Computed values

gaseous BF3(thf), name: trifluoro(tetrahydrofuran)boron / binary-encounter-Bethe (BEB) theory on Hartree-Fock orbitals with an ωB97M-V threshold (remark: not checked against measurements) / electron-impact ionization rate constant (Maxwellian EEDF, Te = 2 eV): 6.7e-17 m³/s / electron-impact ionization rate constant (Maxwellian EEDF, Te = 3 eV): 8.9e-16 m³/s / electron-impact ionization rate constant (Maxwellian EEDF, Te = 5 eV): 8.9e-15 m³/s / electron-impact ionization rate constant (Maxwellian EEDF, Te = 10 eV): 6.6e-14 m³/s
thermal ALD of Rh on Rh(111) from Rh(MeCp)(chd), then CH3CH2I, then H2, doses: 10 Pa for 2 s then 100 Pa for 10 s then 100 Pa for 10 s, with 5 s purges, chd: 1,3-cyclohexadiene / a mean-field microkinetic model on r2SCAN+rVV10//rev-vdW-DF2 (worse than guessing on published processes) (remark: this model missed its lab check; the model has no sink for the precursor's carbon, so any that stays limits growth; the slab's lower magnetic state isn't used; no growth of Rh; that may be false, as this functional puts deposition too far uphill) / net Rh growth per cycle at 300 °C: 0.13 atoms/nm²
gas-phase abstraction Ru(PhEt)(chd) + OH → Ru(cyclo[C(CHCH3)CHCHCHCHCH])(chd) + H2O, PhEt: ethylbenzene, chd: 1,3-cyclohexadiene / ωB97X-D3(BJ) / ΔS_rxn at 298 K and 1 bar: 12.7 J/(mol K) / ΔZPE of reaction: -3.6 kJ/mol
clean TiN(100), reaction [C6H13S]* + MoO2Cl2 → Cl* + [C6H13S]MoO2Cl at a full inhibitor layer of hexanethiol (bound by HexSH → C6H13S* + ½ H2; 5.6 per nm²), in-plane cell area 1.78 nm², pressure of the gas 10 Pa / transition-state theory on rev-vdW-DF2//r2SCAN+rVV10 (remark: not checked against measurements; from a constrained structure, not a true saddle; its electronic state is in doubt; other bonds change too; the top may be a constrained point on the way into the layer; with estimated vibrations) / log₁₀ of the net reaction rate per surface site (s⁻¹) at 250 °C, side reactions ignored: -20.0 / log₁₀ of the net reaction rate per surface site (s⁻¹) at 400 °C, side reactions ignored: -16.0 / log₁₀ of the net reaction rate per surface site (s⁻¹) at 550 °C, side reactions ignored: -13.4
ionizing collision of an electron with a free TiOF₂ molecule producing TiOF + F⁺ + 2e / B2GP-PLYP-D3(BJ)//ωB97X-D3(BJ) (remark: not checked against measurements) / reaction threshold energy from thermochemistry at 0 K: 23.81 eV
amorphous-phase InGaZnO₄, O atom (bonded to 2 Ga and 1 Zn; 2.61 Å from the defect) at interstitial H (charge -1; as H on metal; nearest metals Zn at 1.7 Å, Zn at 1.7 Å, Ga at 2.8 Å, Zn at 3.4 Å and Ga at 3.5 Å) / r2SCAN (remark: such values missed their lab check; a learned potential made the glass; usually not the lowest form at this charge; includes a lasting rearrangement of the glass) / electric quadrupole coupling constant C_Q of the O-17 nucleus: 4.26 MHz / EFG tensor asymmetry: 0.15
pair of neutral Na and Ir atoms in vacuum, lowest-energy state found, zero impact parameter, as a function of c.m. collision energy / scalar-relativistic r2SCAN (remark: not checked against measurements; lacks spin-orbit coupling, which matters here) / classical turning point at 1 eV: 1.860 Å / classical turning point at 3 eV: 1.730 Å / classical turning point at 10 eV: 1.497 Å / classical turning point at 30 eV: 1.250 Å / classical turning point at 100 eV: 0.993 Å
RuAl ALD (thermal, substrate: Al-terminated RuAl(100), pulse 1: RuO₄, pulse 2: Al(N(CH₃)₂)3, pulse 3: H₂), doses: 10 Pa for 2 s then 100 Pa for 10 s then 100 Pa for 10 s, with 5 s purges / a mean-field microkinetic model on r2SCAN+rVV10//rev-vdW-DF2 (worse than guessing on published processes) (remark: this model missed its lab check; saturation is unsure, as dense layers rebuild the surface; no growth of RuAl, with solid Al2O3 favoured; that may be false, as this functional puts deposition too far uphill; the co-reactant alone keeps depositing its own metal; not yet steady) / net Al growth per cycle at 400 °C: 0.00 atoms/nm² / net Ru growth per cycle at 400 °C: 0.016 atoms/nm²